With DFT-PBEsol, we obtain for MgHg2S3 (Immm) a lowest optical phonon frequency at Γ (imaginary shown as negative) of 46.81 1/cm.